DFT results

| crystal | symmetry | system | functional | remark | result |
|---|---|---|---|---|---|
| α-quartz GeO2 | P3121 | Al on Ge's site, charge 0, spin 1/2, about C1 symmetry, nucleus: O with 1 Al at 1.70 Å and 1 Ge at 1.71 Å, 2.77 Å from the atom with the most spin | r2SCAN on HSE06 geometries | HSE06, which gave the structure, may spread the hole too far; in a test radical the isotropic part was over 25% off the all-electron value | isotropic hyperfine interaction with the oxygen-17 nucleus -5.99 MHz; uniaxial hyperfine constant b of the oxygen-17 nucleus (A∥ = a + 2b) -11.3 MHz |
| the reaction Al(acac)Cl* → Al(acac)* + Cl* on Al-terminated NiAl(100) | - | acac: acetylacetonate | RPBE//rev-vdW-DF2 | this method puts whole depositions too far uphill | reaction energy for separately adsorbed reactants and products 0.53 eV |